Simulation summary

Within r2SCAN, an As-on-Si substitution complexed with a Zr-on-Si substitution in alpha-quartz silica (P3221) (charge +1, atom: As with 4 O at 1.66 to 1.69 Å, part of the defect) is found to have an As Bader charge q (ground state) of 2.81 e. a substitutional nitrogen impurity (N_O) in amorphous In-Ga-Zn-O of composition In:Ga:Zn = 1:1:4 (O site originally coordinated by Ga (1.82 Å) and two Zn (1.89 and 1.92 Å)) was studied in HSE06 (remark: a learned potential made the glass; not checked against measurements, and a related check on crystals missed; a single hole may be bound too weakly; one site in one model), where its (+/0) defect level below the bottom of the conduction band equals 1.73 eV, its (0/-) defect level below the bottom of the conduction band equals -0.12 eV, its (+/0) defect level above the top of the valence band equals 0.69 eV and its (0/-) defect level above the top of the valence band equals 2.54 eV. Within r2SCAN+rVV10, a slab model of the orthorhombic Pca21 HfO2 (001) surface (free-standing, 8 cation layers) (polar axis: c, cell area: 26 Å², adsorbed H2O: 2 per face, H⁺ moved from positive to negative face: 1) (remark: not checked against measurements) is found to have a mean d(M–O_3c) at the P⁻ surface of 2.09 Å, a ⟨q_Bader⟩ of O bound to 3 cations at the P− face of -1.31 e, a mean d(M–O_4c) at the P⁻ surface of 2.18 Å, a ⟨q_Bader⟩ of O bound to 4 cations at the P− face of -1.34 e, a ⟨d(M–OH)⟩ for OH bound to 1 cation on the P− face of 2.14 Å and a mean q_Bader of OH bound to 1 cation (P− surface) of -0.69 e. The reaction Ru(EtCp)2 → C14H17Ru* + H* (by C-H scission; Ru(EtCp)2 = bis(ethylcyclopentadienyl)ruthenium) on ruthenium (0001) with 100% of its fcc hollows filled by adsorbed H (cell footprint 1.01 nm², gas pressure set to 10 Pa) was studied in transition-state theory on optB88-vdW//r2SCAN+rVV10 (remark: r2SCAN+rVV10 missed its lab check on sticking probabilities; another reaction may be faster), where its Arrhenius activation energy referenced to the adsorbed state at 250 °C equals 1.71 eV, its log k (base 10, k in s⁻¹) for the surface reaction from the adsorbed state at 250 °C equals -4.4, its base-10 logarithm of the reverse rate coefficient in s⁻¹ at 250 °C equals 12.9 and its base-10 logarithm of the reactive sticking coefficient, 250 °C equals -11.9. the gas-phase reaction Mo(CO)5 + Si(NH2)4 → MoH(NHSi(NH2)3)(CO)5 (second reactant: a molecular model of an amino group; surface modeled: silicon nitride) was studied in PBE0-D3(BJ)//ωB97X-D3(BJ) (remark: not checked against measurements), where its activation enthalpy at 298 K relative to the separated reactants on the singlet surface equals 96.6 kJ mol⁻¹. the gas-phase dissociation SiH2Ph⁺ → SiHPh + H⁺ was studied in ωB97M-V//ωB97X-D3(BJ) (remark: not checked against measurements), where its E_diss at 0 K equals 9.45 eV. the reaction Ni(CH3CH(CH2)CH3)(tmeda)Cl* → Ni(CH3C(CH2)CH3)(tmeda)Cl* + H* on Al/Ni-terminated NiAl(110) (tmeda: tetramethylethylenediamine) was studied in r2SCAN+rVV10//rev-vdW-DF2 (remark: this method puts whole depositions too far uphill), where its ΔE of reaction with adsorbates at infinite separation equals -0.19 eV. An O atom (bonded to 2 In, 1 Ga and 1 Zn; 3.27 Å from the defect) at interstitial H (charge -1; as H on metal; nearest metals Ga at 1.6 Å, Zn at 2.3 Å, Zn at 2.5 Å, In at 3.1 Å and Ga at 3.1 Å) in a-InGaZnO4 obtained at a quenching rate of 270 K ps⁻¹ was studied in HSE06 on r2SCAN geometries (remark: such values missed their lab check; a learned potential made the glass; usually not the lowest form at this charge; the sign means little, as η is near 1), where its oxygen-17 quadrupolar coupling C_Q equals 2.52 MHz. Within harmonic transition-state theory on RPBE//rev-vdW-DF2, cyclo[CH(CH2CH3)CH2CH2CH2CH2]_ads → cyclo[C(CH2CH3)CH2CH2CH2CH2]_ads + H_ads at the rhodium (211) surface (remark: the reactant is unbound in this method, so this means little) is found to have a lg(k_fwd/s⁻¹) at 200 °C of 6.0, a lg(k_fwd/s⁻¹) at 300 °C of 7.1 and a lg(k_fwd/s⁻¹) at 400 °C of 7.8. the reaction AlCl3I* → AlCl3* + I* on Al/Sc-terminated Al3Sc(111) was studied in optB88-vdW//rev-vdW-DF2 (remark: the same calculation in rev-vdW-DF2 missed its lab check), where its intrinsic activation energy of the surface step, from the adsorbed reactant equals 0.20 eV. GaN, layered hexagonal, buckling suppressed by constraint, cation-site dopants Zn (12.5%) and Ti (12.5%) (zero pressure, one Ga36Zn6Ti6N48 SQS) was studied in r2SCAN+rVV10, where its average QTAIM atomic charge of Ga equals 1.70 e, its average QTAIM atomic charge of Ti equals 2.06 e, its average QTAIM atomic charge of Zn equals 1.15 e and its average QTAIM atomic charge of N equals -1.68 e. Within PBE0-D3(BJ)//ωB97X-D3(BJ), gaseous MoCl4(OiPr) (name: tetrachloro(isopropoxo)molybdenum) (remark: not checked against measurements; the ion is at best metastable) is found to have an ionization energy (adiabatic) of 8.40 eV. Within r2SCAN+rVV10, the reaction [O]* + MoCl5 → Cl* + [O]MoCl4 at a full inhibitor layer of butanoic acid (bound by nPrCOOH → C4H7O* + O* + ½ H2; 4.0 per nm²) on clean tungsten (110) surface (1.48 nm² surface unit cell) (remark: not checked against measurements; an unconfirmed saddle) is found to have a TS energy relative to separated reactants of -1.59 eV and an activation energy E_a referenced to the adsorbed state of 0.27 eV. the gas-phase dissociation MoMe(CO)2 → MoMe(CO) + CO was studied in B2GP-PLYP-D3(BJ)//ωB97X-D3(BJ) (remark: not checked against measurements), where its D_0 equals 2.07 eV. Within r2SCAN, the inversion domain boundary of Holt's type on (10-10) in GaN (P63mc) (after sliding sideways from the ideal structure) is found to have an expansion normal to the fault plane of 0.127 Å. AlMe2(OiPr) adsorbed on bare α-Al2O3(0001) (molecular adsorption, coverage 0.73 nm⁻²) was studied in r2SCAN+rVV10 (remark: at best metastable, as a reacted form is lower in r2SCAN+rVV10), where its surface preparation energy (distortion to the adsorption geometry) equals 2.26 eV, its adsorbate distortion energy equals 3.47 eV, its adsorbate-surface interaction energy relative to the deformed fragments equals -10.82 eV and its dispersion component of the adsorption energy from the nonlocal correlation functional equals -0.61 eV. Within LC-ωPBE-D3(BJ)/SMD//B3LYP-D4 with no outer waters, the aqueous conversion of [Bi(NH3)2(H2O)6]³⁺ (dodecahedral, singlet) to [Bi(NH3)2(H2O)5]³⁺ (pentagonal bipyramidal, singlet) (equation balanced using liquid H2O) (remark: not checked against measurements) is found to have a standard ΔG at 25 °C of -6.0 kJ mol⁻¹. The reaction Mo(NtBu)2(NMe2)2 → Mo(NtBu)(NMe2)2* + NtBu* (Mo(NtBu)2(NMe2)2 = bis(tert-butylimido)bis(dimethylamido)molybdenum) at a full inhibitor layer of acetylacetone (enol) (bound by Hacac → C5H7O2* + ½ H2; 3.3 per nm²), less one molecule per cell, on bare Mo(110) (1.54 nm² cell, gas at 10 Pa) was studied in transition-state theory on r2SCAN+rVV10 (remark: not checked against measurements; from a constrained structure, not a true saddle; its electronic state is in doubt; the final products' energy is unknown; with estimated vibrations), where its log10 of the net rate per site in s⁻¹ at 150 °C, ignoring competing reactions equals -49.1, its log10 of the net rate per site in s⁻¹ at 250 °C, ignoring competing reactions equals -40.9 and its log10 of the net rate per site in s⁻¹ at 350 °C, ignoring competing reactions equals -35.3. An In atom (neighbours O at 2.06, 2.11, 2.12, 2.13, 2.40 and 2.47 Å; nearest metal In at 3.11 Å; 4.9 Å from the defect) at an O vacancy (charge +1; the missing O was bonded to 2 In and 2 Ga; nearest metals Ga at 1.8 Å, Ga at 1.9 Å, In at 2.2 Å, In at 2.4 Å and Ga at 3.5 Å) in a-InGaZnO (In:Ga:Zn = 3:2:1) was studied in HSE06 on r2SCAN geometries (remark: not checked against measurements; a learned potential made the glass; this method's Ga and In couplings were 30 to 70% too small in two measured radicals; the isotropic part lacks core polarization; this form is never the stable one in HSE06), where its ¹¹⁵In Fermi contact hyperfine coupling equals 103 MHz, its principal hyperfine parameter A_ii of ¹¹⁵In (smallest in magnitude) equals 97.0 MHz, its ¹¹⁵In hyperfine coupling tensor principal component (intermediate in magnitude) equals 97.0 MHz and its principal ¹¹⁵In hyperfine coupling constant of greatest magnitude equals 115 MHz. H interstitial in amorphous In-Ga-O (In:Ga = 3:1) (charge -1, hydroxyl O bonded to Ga at 2.24 Å and In at 2.26 and 2.28 Å, next O at 2.19 Å from H) was studied in r2SCAN (remark: a learned potential made the glass; this method's wavenumbers just missed their lab check), where its harmonic O-H stretching frequency equals 3656 cm^-1, its O–H bond length equals 0.969 Å and its net Bader charge of H equals 0.56 e. Within HSE06-D3(BJ)//r2SCAN+rVV10, the etch step (*Si)2(*SiCl)Si• + CCl4(g) → (*Si)2(*SiCl)SiCl + CCl3(g) (the dangling bond taking Cl from CCl4) on Cl-terminated Si(100)-(2×1) (one Cl per dimer atom) (1.18 nm² supercell) (remark: this method missed its lab check on barriers; no saddle was found; semilocal DFT tends to lower or remove radicals' barriers) is found to have an effective activation energy E_a,eff (largest rise from any state to any subsequent state, desorption included) of 0.27 eV. Within CCSD(T)//ωB97X-D3(BJ), the gas-phase dissociative ionization e⁻ + MgBr(OH) → MgBr⁺ + OH + 2 e⁻ (remark: not checked against measurements) is found to have a thermochemical threshold at 0 K of 12.31 eV. Within r2SCAN, a Ga atom (neighbours O at 1.80, 1.85 and 1.87 Å; nearest metal Ga at 2.90 Å; 1.66 Å from the defect) at an O vacancy (charge +1; the missing O was bonded to 3 Ga; nearest metals Ga at 1.7 Å, Ga at 1.9 Å, Ga at 2.2 Å, Ga at 3.4 Å and Ga at 3.5 Å) in indium gallium oxide (amorphous, 1 In per 5 Ga) (remark: not checked against measurements; a learned potential made the glass; this method's Ga and In couplings were 30 to 70% too small in two measured radicals; the isotropic part lacks core polarization; this form is never the stable one in HSE06) is found to have an isotropic ⁶⁹Ga hyperfine interaction A_iso of 947 MHz, a smallest-magnitude principal value of the ⁶⁹Ga hyperfine tensor of 896 MHz, a gallium-69 principal hyperfine parameter A of intermediate magnitude of 900 MHz and a principal value of A(⁶⁹Ga) with the largest magnitude of 1044 MHz. The reaction SiMe3(NMe2) → SiMe3* + NMe2* (dissociative adsorption) on bare m-ZrO2(-111) (surface cell area 1.33 nm²) was studied in r2SCAN+rVV10 (remark: this method missed its lab check on barriers; a lower path may exist), where its E_a (relative to the adsorbed state) equals 0.99 eV, its transition state energy with respect to the isolated reactants equals -0.35 eV, its reverse barrier height E_b,rev equals 0.63 eV and its effective energy barrier (largest climb from any state to any later state on the path) equals 0.99 eV. Within PBEsol ΔSCF on r2SCAN geometries, a C-on-B substitution complexed with a B vacancy defect in boron nitride (F-43m) (charge -2, atom: N with 3 B at 1.46 Å, 1.7 Å from the defect) (remark: such values missed their lab check) is found to have an E_B(N 1s) − E_B(N 1s, perfect crystal) of -3.69 eV. The reaction N-H* + MoCl5 → N-MoCl4* + HCl at a full inhibitor layer of 1,2-ethanedithiol (bound by ethanedithiol + NH2* → C2H5S2* + NH3; 3.4 per nm²), less one molecule per cell, on a-Si3N4 with 4.3 NH2/nm² and 4.3 NH/nm² (cell footprint 1.16 nm², gas pressure set to 10 Pa) was studied in transition-state theory on rev-vdW-DF2//r2SCAN+rVV10 (remark: not checked against measurements; an unconfirmed saddle; its edge-sharing tetrahedra may be unusually reactive; one patch of a glass that a learned potential made; the reference layer relaxed to a lower form; the separated products may be too high; the slab has a lower form; with estimated vibrations), where its log10 of the net rate per site in s⁻¹ at 250 °C, ignoring competing reactions equals -3.4, its log10 of the net rate per site in s⁻¹ at 400 °C, ignoring competing reactions equals -3.1 and its log10 of the net rate per site in s⁻¹ at 550 °C, ignoring competing reactions equals -2.9. N_Ti in Ti(0001) (site depth 4.5 Å) (optimized geometry has N off its nominal site) was studied in rev-vdW-DF2 (remark: this method missed its lab check on pure metals; magnetic, but relaxed without spin), where its substitution energy E_sub with NH3 gas minus 3/2 H2 as the N reservoir and solid Ti as the Ti reservoir equals -0.62 eV. Within PBEsol ΔSCF on r2SCAN+rVV10 geometries, a Si atom (in Cl3Si; bonded to 3 Cl, and to As of the surface) of reacted SiCl4 (split into Cl3Si (on As) and Cl (on Ga)) on bare GaAs(110) surface (adsorbed at an areal density of 0.74/nm²) (remark: not checked against measurements; other products may be lower) is found to have a ΔBE(Si 2p3/2) vs. gas-phase SiCl4 (reference Si bonded to 4 Cl) of -2.41 eV. Within ωB97M-V//ωB97X-D3(BJ), the gas-phase reaction HF + Si(CH3)(OSiH3)3 → CH4 + SiF(OSiH3)3 (second reactant: a molecular model of a methyl; surface modeled: a low-k organosilicate) is found to have an Eckart tunneling correction factor for the highest transition state at 100 °C of 1.5, an Eckart tunneling correction factor for the highest transition state at 200 °C of 1.3, an Eckart tunneling correction factor for the highest transition state at 300 °C of 1.2 and an Eckart tunneling correction factor for the highest transition state at 400 °C of 1.1. a free pair of neutral aluminum and tungsten atoms (lowest state found, E_int/V_nn, with V_nn the nuclear repulsion energy) was studied in scalar-relativistic r2SCAN (remark: not checked against measurements), where its screening function of the repulsive pair potential at 0.6 Å equals 0.0327, its screening function of the repulsive pair potential at 0.7 Å equals 0.0224 and its screening function of the repulsive pair potential at 0.8 Å equals 0.0160. The etch step HCl(g) → Cl (on 1 Ti) + H (on 1 N) (HCl splitting its H-Cl bond, starting over Ti and N) on bare TiN(100) surface (surface unit cell of 1.16 nm²) was studied in r2SCAN+rVV10 (remark: not checked against measurements), where its E(product) − E(separated reactants) equals -1.43 eV. Within r2SCAN + transition-state theory with r2SCAN vibrations, cobalt disilicide (Fm-3m) (off-stoichiometric, +0.2 at.% Si) (remark: this method missed its lab check on diffusion in compounds; a lower path may exist) is found to have an E_a of the net-transport (non-tracer) diffusivity of Co at 300 °C of 2.76 eV and an activation volume for net-transport (non-tracer) diffusion of Co of 0.53 atomic volumes.